| formula | symmetry | case | method | remark | result |
|---|---|---|---|---|---|
| (100)-oriented monoclinic Au₃GaSn surface | P2₁/m | t_film = 10.9 Å | r²SCAN | - | DOS near EF (about ±0.2 eV) 0.318 states/eV per atom |
| (112̄0)-oriented rhombohedral MgYAu₄Zn₂ surface | R3̄m | t_film = 11.2 Å | r²SCAN | doubtful | DOS near EF (about ±0.2 eV) 0.461 states/eV per atom |
| MoNiB2 | - | (001) film, about 13 Å thick (on the ordered crystal's own axes), with Co for the outermost Ni | GGA-PBEsol | - | DOS near EF (about ±0.2 eV) 0.452 states/eV per atom; spin polarization ratio near the Fermi energy -15.64 %; maximum spin magnetic moment on a single atom 0.398 Bohr magnetons |
| LaTiPt2Zn | I-4m2 | (100) surface, 4.0 Å film | GGA-PBEsol | - | DOS near EF (about ±0.2 eV) 1.138 states/eV per atom |
| (001)-oriented tetragonal IrNi surface | I4₁/amd | t_film = 7.5 Å | r2SCAN+rVV10 | - | DOS near EF (about ±0.2 eV) 1.604 states/eV per atom |
| (100)-oriented tetragonal CaLa₂Pt₂ surface | P4/mbm | t_film = 4.0 Å | r²SCAN | - | DOS near EF (about ±0.2 eV) 0.995 states/eV per atom |
| trigonal Y₃As₂Bi | P3̄m1 | - | r2SCAN+SOC | - | DOS near EF (about ±0.2 eV) 0.170 states/eV per atom |
| MoRh | P4/mmm | - | DFT-LDA | - | DOS near EF (about ±0.2 eV) 0.545 states/eV per atom; mean Fermi speed 6.981 10⁵ m/s |
| rhombohedral ordered InTe₀.₅Se₀.₅ | R3̄m | - | GAM | - | DOS near EF (about ±0.2 eV) 0.625 states/eV per atom; mean Fermi speed 6.136 10⁵ m/s |
| Ti3Sb | Pm-3m | (111) surface, 9.5 Å film | rMS-RPBEl | - | DOS near EF (about ±0.2 eV) 1.190 states/eV per atom |
| (100)-oriented orthorhombic Pt₄Pd₃ surface | Immm | t_film = 5.5 Å | DFT-LDA | - | DOS near EF (about ±0.2 eV) 2.184 states/eV per atom |
| Mn2ZnGa | Fm-3m | (110) surface, 8.3 Å film | GGA-PBEsol | - | DOS near EF (about ±0.2 eV) 0.740 states/eV per atom; maximum spin magnetic moment on a single atom 2.897 Bohr magnetons |
| (112̄0)-oriented rhombohedral Nb₂CSb surface | R3̄m | t_film = 9.8 Å | HSE12s | - | DOS near EF (about ±0.2 eV) 0.498 states/eV per atom |
| Hf3CoGe2 | Pnma | (100) surface, 15.8 Å film | HSEsol | - | DOS near EF (about ±0.2 eV) 0.462 states/eV per atom |
| (100)-oriented orthorhombic AgPSe surface | Pnma | t_film = 18.4 Å | GGA-PBEsol | - | DOS near EF (about ±0.2 eV) 0.152 states/eV per atom |
| Ru₂IrO₆ | - | (0001) slab, film thickness ~8 Å, {111}-oriented with respect to the parent cubic axes, Se in place of the outermost O | PBEsol+SOC | - | DOS near EF (about ±0.2 eV) 0.634 states/eV per atom; maximum spin magnetic moment on a single atom 1.108 Bohr magnetons; largest orbital moment magnitude on any atom 0.094 Bohr magnetons |
| Rh₂AgSn₂ | - | (100) slab, thickness t ≈ 11 Å (ordered-cell indices) | HSE | - | DOS near EF (about ±0.2 eV) 0.378 states/eV per atom |
| BaGa₅ | - | (101̄0) slab, ≈8 Å thick, Ga → Au substitution at the outermost Ga sites | HSE | doubtful | DOS near EF (about ±0.2 eV) 0.318 states/eV per atom |
| (110)-oriented tetragonal Ti₂RuAu surface | P4/mmm | t_film = 4.3 Å | r²SCAN | - | DOS near EF (about ±0.2 eV) 1.058 states/eV per atom |
| (110)-oriented cubic CaMgAgGa surface | F4̄3m | t_film = 9.8 Å | HSE | doubtful | DOS near EF (about ±0.2 eV) 0.308 states/eV per atom |
| tetragonal La₆ZnIn | I4/mmm | - | GGA-PBEsol | - | DOS near EF (about ±0.2 eV) 1.201 states/eV per atom; isotropic shear modulus μ (Hill approximation) 18.58 GPa; modulus of elasticity (Hill average) 47.30 GPa; C11 56.36 GPa; C12 15.58 GPa; C13 31.48 GPa |
| (100)-oriented tetragonal LiRaAgAs₂ surface | I4̄m2 | t_film = 6.9 Å | HISS | - | DOS near EF (about ±0.2 eV) 0.157 states/eV per atom |
| tetragonal Hf₄MnRh₃ | P4/mmm | - | HSE | - | DOS near EF (about ±0.2 eV) 0.558 states/eV per atom |
| (100)-oriented tetragonal BaAg₃In surface | I4mm | t_film = 10.0 Å | GGA-PBEsol | - | DOS near EF (about ±0.2 eV) 0.438 states/eV per atom |
| PdNi3 | R-3m | (10-10) surface, 5.2 Å film | r²SCAN | - | DOS near EF (about ±0.2 eV) 0.851 states/eV per atom; spin polarization ratio near the Fermi energy -62.54 %; maximum spin magnetic moment on a single atom 1.113 Bohr magnetons |
| RhAg2F8 | C2/m | (100) surface, 9.6 Å film | DFT-LDA | - | DOS near EF (about ±0.2 eV) 0.759 states/eV per atom; spin polarization ratio near the Fermi energy -56.50 %; maximum spin magnetic moment on a single atom 0.874 Bohr magnetons |
| Mg2PtAg3O6 | - | (010) film, about 14 Å thick ({11-20} on the underlying hexagonal axes) | HSE | - | DOS near EF (about ±0.2 eV) 0.365 states/eV per atom |
| HfFeRhAl | - | (110) film, about 9 Å thick | HSE12 | - | DOS near EF (about ±0.2 eV) 0.214 states/eV per atom; spin polarization ratio near the Fermi energy 26.28 %; maximum spin magnetic moment on a single atom 2.648 Bohr magnetons |
| Mg2YAs2 | P-3m1 | (0001) surface, 13.7 Å film | GGA-PBEsol | - | DOS near EF (about ±0.2 eV) 0.439 states/eV per atom |
| (010)-oriented monoclinic Y₆ZnSe₅ surface | C2/m | t_film = 6.1 Å | DFT-LDA | - | DOS near EF (about ±0.2 eV) 0.580 states/eV per atom |
| WRu₃Al₂ | - | (110) slab, film thickness ~8 Å, {110}-oriented with respect to the parent cubic axes, Cu in place of the outermost Al | HISS | - | DOS near EF (about ±0.2 eV) 0.474 states/eV per atom |
| (010)-oriented monoclinic LaRhSi₂ surface | P2₁/m | t_film = 8.2 Å | r2SCAN+SOC | - | DOS near EF (about ±0.2 eV) 0.561 states/eV per atom |